DFT results

With PBEsol with a finer k-mesh on r2SCAN+rVV10 geometries, we obtain for a w-Al0.67Sc0.33N(0001) capacitor (Al(111) electrodes, shorted, V = 0) (8 cation planes thick, ordered alloy with zigzag chains of the rarer cation, fcc Al strained to fit the film, abrupt single-domain model, polarized from bottom to top, with one N vacancy in the layer of cation plane 3 from the bottom, one per 55 Å², neutral cell) (remark: not checked against measurements; an electrode reconstructed) an uncorrected E_form per vacancy with μ set by N2 at 0 K of 4.39 eV. Calculations on a slab of Pca2_1 Hf0.5Zr0.5O2(111) in contact on both sides with the (111) surface of short-circuited platinum electrodes (6 cation planes thick, ordered alloy, fcc Pt strained to fit the film, abrupt single-domain model, polarization counted from cubic fluorite, polarized from bottom to top, with one O vacancy just under cation plane 6 from the bottom (by its place in the cubic fluorite), on a site that is threefold in the bulk, one per 45 Å², neutral cell) with PBEsol with a finer k-mesh on r2SCAN+rVV10 geometries (remark: not checked against measurements; an electrode reconstructed; the vacancy moved to another sort of site, and these values are for that one) yield an uncorrected E_form per vacancy with μ set by O2 at 0 K of 2.53 eV.